Simulation summary

Formula  Symmetry  System  Functional  Remark  Result  measured
orthorhombic NiCu2W  Pmmm  -  HSEsol+SOC  -  volume per atom 12.1 A^3/atom  -
tetragonal Zn3Au2Ni  P4/mmm  -  optPBE-vdW  -  calculated Eg 0.00 eV  -
cubic AuCaSrAs  F-43m  -  HSE  -  volume per atom 25.9 A^3/atom  -
hexagonal Hf2S (dihafnium sulfide)  P63/mmc  +2.4% uniaxial strain along [11-20], other dimensions held  r²SCAN  doubtful  E_strain 7.056 meV per atom  -
rhombohedral SnSiC3  R-3m  -  r2SCAN+rVV10  -  average DOS within approximately ±0.2 eV of the Fermi level 0.107 states/eV per atom  -
tetragonal zirconia  -  +3% shear strain between [100] and [001]  HSE  -  calculated minimum direct band gap 5.814 eV  ZrO2 (tetragonal, P42/nmc): smallest direct gap 5.87 eV (film, nanostructure, 5 nm layers in Al2O3 nanolaminate, Al2O3 absorption subtracted, optical transmission and reflection)
RbLi2AsBr6  R-3  -  r²SCAN  -  E_form -1.39 eV/atom  -
rhombohedral CdMgSe2  R3m  -  GGA-PBEsol  -  E_form -0.89 eV/atom  -
orthorhombic VWSiGe3  Amm2  -  SCAN  -  E_form -0.12 eV/atom  -
orthorhombic GaNb  Cmmm  -  r²SCAN  -  D_calc 8.191 g/cm³; average nearest-neighbour interatomic distance 2.766 Å; unit-cell parameter a 3.640 Å; unit cell dimension b 4.349 Å; c-axis length 4.166 Å; ⟨dNN⟩ (Ga site, 12-fold coordination) 2.871 Å  -
tetragonal Al2GaInSb4  P-4m2  -  GGA-PBEsol  doubtful  CBM effective mass 0.04 m₀  -
trigonal ZrCu2As2  P-3m1  -  HSE12s  without LO-TO splitting  highest optical phonon frequency at Γ 219 cm⁻¹  -